First-principles data

- cubic Ta2Ru6C (tantalum ruthenium carbide) (No. 225): r²SCAN 400–700 nm absorption cross section per volume of a sphere in water in the small-particle limit 5.0 μm²/μm³, 700–1350 nm absorption cross section per volume of a sphere in water in the small-particle limit 4.7 μm²/μm³
- tetragonal In2CrCl4 (indium chromium chloride) (No. 139): r²SCAN+U+rVV10 400–700 nm absorption cross section per volume of a sphere in water in the small-particle limit 2.0 μm²/μm³, 700–1350 nm absorption cross section per volume of a sphere in water in the small-particle limit 5.2 μm²/μm³
- monoclinic Ca3Ag4Sn2 intermetallic (No. 12): r²SCAN 400–700 nm absorption cross section per volume of a sphere in water in the small-particle limit 27 μm²/μm³, 700–1350 nm absorption cross section per volume of a sphere in water in the small-particle limit 6.8 μm²/μm³
- CaGaSi (P63/mmc): r²SCAN 400–700 nm absorption cross section per volume of a sphere in water in the small-particle limit 12 μm²/μm³, 700–1350 nm absorption cross section per volume of a sphere in water in the small-particle limit 9.3 μm²/μm³